- K6HgS4 (space group P6_3mc): r²SCAN+rVV10 Bader partial charge averaged over K sites 0.79 e, Bader partial charge averaged over Hg sites 0.40 e, Bader partial charge averaged over S sites -1.28 e